DFT results

ordered Ga₀.₅Al₀.₅N in No. 156
functional: PBE
lattice parameter a: 3.172 Å
c: 15.42 Å
ρ: 4.624 g/cm3
mean nearest-neighbour (NN) spacing: 1.924 Å
min. Al–1NN distance: 1.908 Å
longest Al bond length in the first coordination shell: 1.923 Å

CGe₂Si₃ in No. 156
functional: PBEsol
lattice parameter a: 3.643 Å
c: 9.113 Å
ρ: 3.828 g/cm3
mean nearest-neighbour (NN) spacing: 2.152 Å
min. Ge–1NN distance: 2.309 Å
longest Ge bond length in the first coordination shell: 2.387 Å

CsCl-type RhY, at 8 GPa
functional: PBE
lattice parameter a: 3.361 Å
ρ: 8.386 g/cm3
mean nearest-neighbour (NN) spacing: 2.911 Å
min. Y–1NN distance: 2.911 Å
longest Y bond length in the first coordination shell: 2.911 Å
relative volume change: -6.205 %
experiment: RhY (CsCl type, Pm-3m) at ambient pressure: a = 3.41 Å (298 K)

PtS₂Se₂Zr in No. 12, biaxially strained by +1% in the (100) plane
functional: PBE+D3(BJ)
lattice parameter a: 12.18 Å
b-axis length: 3.718 Å
c: 6.004 Å
ρ: 6.671 g/cm3
mean nearest-neighbour (NN) spacing: 2.495 Å
min. Se–1NN distance: 2.562 Å